DFT results

Ni3PtSi2 (space group P4mm) by r²SCAN → average Bader volume per Ni atom 11.1 Å³, average Bader volume per Pt atom 19.0 Å³, average Bader volume per Si atom 9.9 Å³
YMnAlO5 (space group Pbam) by r2SCAN+U → CBM effective mass 3.10 m0
YZnPO (space group R-3m) by r²SCAN → electric field gradient V<sub>zz</sub> at P 0.78 ×10²¹ V/m², (V<sub>xx</sub> − V<sub>yy</sub>)/V<sub>zz</sub> at the P site 0.00, electric field gradient V<sub>zz</sub> at O -1.83 ×10²¹ V/m², (V<sub>xx</sub> − V<sub>yy</sub>)/V<sub>zz</sub> at the O site 0.00, magnitude of C<sub>Q</sub>(O) 1.14 MHz, max. NQR freq. (O) 0.341 MHz
ScZr (space group Pmmn) by r²SCAN → maximum ρλ over the transport axes 19.0 ×10⁻¹⁶ Ω m²